First-principles data

Crystal & Case & Method & Remark & Result \\
\hline
Si(100)-(2×1) with two H per dimer, one on each dimer atom & reaction Ru(C6H6)(chd) → Ru(C6H6)* + chd (Ru(C6H6)(chd) = (benzene)(1,3-cyclohexadiene)ruthenium), 1.18 nm² supercell & r2SCAN+rVV10 & this method missed its lab check on barriers; a lower path may exist; from a constrained structure, not a true saddle; the products lie above the transition state & E$_{TS}$ − E$_{IS}$, with the adsorbed state as initial state (IS) 1.57 eV; E$_{TS}$ relative to the separated reactants 1.00 eV \\
amorphous SiO2 with 4.1 OH per nm² & etch step (*O)Si(OH)3 + H2O(g) → *OH + Si(OH)4(g) (H2O breaking the last Si-O back bond, with a neighbouring group of the surface as the proton's relay; once the site has reacted with 2 H2O), at the Si that starts bonded to O at 1.62, O at 1.63, O at 1.63 and O at 1.63 Å, whose 1.63 Å bond breaks, 1.45 nm² cell & HSE06-D3(BJ)//r2SCAN+rVV10 & r2SCAN+rVV10 missed its lab check on barriers; one patch of a glass that a learned potential made; one site of one small amorphous model; the surface is metastable, as it has a lower form & E(TS) − E(adsorbed reactants) 1.76 eV; TS energy relative to isolated reactants 1.05 eV; E$_{a}$,rev (from adsorbed products) 1.19 eV \\